First-principles data

According to PBEsol, tetragonal AlInGa₂As₄ (#115) (-2.25% uniaxial strain along [110]) has a unit cell dimension a of 4.061 Å, a unit-cell edge length c of 23.32 Å, a calculated density of 5.020 g/cm³, an average distance from each atom to its closest neighbor of 2.482 Å, a shortest As nearest-neighbour distance of 2.465 Å and a distance from As to its farthest first-shell neighbor of 2.596 Å.